{"compound": "C16H12CdO5", "space_group": "P2/c, no. 13", "method": "r2SCAN+rVV10", "average Bader charge of Cd [e]": 1.42, "average Bader charge of H [e]": 0.16, "average Bader charge of C [e]": 0.18, "average Bader charge of O [e]": -1.26}
{"compound": "Fe3Li3O8", "space_group": "C2/m, no. 12", "method": "r2SCAN+U", "distance between the nearest iron and oxygen atoms [Å]": 1.86, "distance between the nearest lithium and oxygen atoms [Å]": 1.91}
{"compound": "In2Zr2Hf3", "space_group": "C2/m, no. 12", "method": "DFT-r2SCAN", "DOS at the Fermi level (SOC included) [per eV per atom]": 0.73}
{"compound": "AgBaSb", "space_group": "I4_1md, no. 109", "method": "r2SCAN+rVV10", "number of electrons in occupied 5p states per Sb atom": 4.6, "centroid of the occupied Sb 5p PDOS (E_VBM = 0) [eV]": -1.89}
{"compound": "Ag6La5Sr", "space_group": "Cmmm, no. 65", "method": "DFT-r2SCAN", "real part of the dielectric function at 633 nm": -1.7, "imaginary part of the dielectric function at 633 nm": 11}
{"compound": "IrFrCl6", "space_group": "R-3m, no. 166", "method": "r2SCAN+rVV10", "colour parameter L*": 28, "color coordinate a*": 3, "b*": -18, "C* value in CIELAB color space": 19}
{"compound": "Sn2Ru2CeLa", "space_group": "Cm, no. 8", "method": "DFT-r2SCAN", "lanthanum 5d density of states at the Fermi energy per eV per lanthanum atom": 0.20, "lanthanum 4f density of states at the Fermi energy per eV per lanthanum atom": 0.050, "cerium 5d density of states at the Fermi energy per eV per cerium atom": 0.29, "cerium 4f density of states at the Fermi energy per eV per cerium atom": 0.65, "ruthenium 4d density of states at the Fermi energy per eV per ruthenium atom": 0.41, "tin 5s density of states at the Fermi energy per eV per tin atom": 0.035}
{"compound": "GaCoV4C2", "space_group": "P-6m2, no. 187", "method": "DFT-r2SCAN", "DOS(EF) [per eV per atom]": 0.44}